Q: What does r²SCAN+U give for a random mixed crystal of CaZr<sub>0.125</sub>V<sub>0.875</sub>O<sub>3</sub> (space group No. 62)?
A: The cell volume per atom is 11.1 A^3/atom.

Task: estimate the r2SCAN meta-GGA result for AlAuDy(100) surface (space group No. 62) (Dy-terminated, with Al beneath).
Answer: surface relaxation Δz of the outer Dy atoms (relative to the slab center, outward positive) -0.31 Å

Task: estimate the r2SCAN meta-GGA result for Cu<sub>3</sub>PSe<sub>2</sub>S<sub>2</sub>(110) surface (space group No. 31) (Cu-terminated, with Se beneath).
Answer: surface relaxation Δz of the outer Cu atoms (relative to the slab center, outward positive) -0.76 Å

Task: estimate the r2SCAN meta-GGA result for Sn<sub>3</sub>TiO<sub>8</sub>(011) surface (space group No. 71) (terminated by 2 O, with 2 Sn beneath, from the bulk band edges).
Answer: conduction band minimum below the vacuum level 5.88 eV

Q: What does r²SCAN+rVV10 give for Au<sub>3</sub>F<sub>8</sub> (space group No. 14)?
A: The E_above_hull is 0.0 meV per atom, the cohesive energy per atom is 2.82 eV per atom, the mass density is 8.01 g cm⁻³ and the energy of formation including the spin-orbit interaction is -1.158 eV per atom.

Task: estimate the HSE06 hybrid DFT result for diffusion of O-site N via O vacancies in θ-Al<sub>2</sub>O<sub>3</sub> (1- charge state) (remark: At the highest saddle the closed shell isn't the lowest electronic state; this method missed its lab check).
Answer: migration energy E<sub>m</sub> parallel to [0 1 0] 4.87 eV

Q: What does HSE06 hybrid DFT give for the Pt<sub>Si</sub>–Zn<sub>Si</sub> center in Si?
A: The E<sub>b</sub> ((Pt<sub>Si</sub>-Zn<sub>Si</sub>)<sup>0</sup> formed from Pt<sub>Si</sub><sup>+</sup> + Zn<sub>Si</sub><sup>-</sup>, > 0 is attractive) is 1.90 eV and the E<sub>b</sub> ((Pt<sub>Si</sub>-Zn<sub>Si</sub>)<sup>-</sup> formed from Pt<sub>Si</sub><sup>0</sup> + Zn<sub>Si</sub><sup>-</sup>, > 0 is attractive) is 1.34 eV.

Q: What does r2SCAN meta-GGA give for the (001) surface of EuSi2 (space group I41/amd) (ending in half a plane of Eu over Si)?
A: The isotropic surface stress f (tensile positive) is 2.8 N/m.

Task: estimate the r²SCAN with HSE06 band edges result for a Se<sub>In</sub> center in chalcopyrite InCuSe<sub>2</sub> (space group No. 122).
Answer: (+/0) CTL above the VBM 0.40 eV, (+/0) CTL below the CBM 0.36 eV, (0/-) CTL above the VBM 0.67 eV and (0/-) CTL below the CBM 0.08 eV

Q: What does r²SCAN with HSE06 band edges give for a N<sub>S</sub> center in tetragonal PtS?
A: The number of unpaired electrons (q = +1) is 0.00, the number of unpaired electrons (q = 0) is 1 and the number of unpaired electrons (q = -1) is 0.00.

Q: What does r²SCAN+rVV10 give for the (10-11) surface of La3TiSb5 (space group P63/mcm) (ending in half a plane of TiSb2 over La)?
A: The isotropic surface stress f (tensile positive) is 1.5 N/m.

Task: estimate the r²SCAN+rVV10 result for the (110) surface of In3AlAs4 (space group P-43m) (ending in As over 2 In, from the bulk band edges).
Answer: ionization potential (IP) 5.23 eV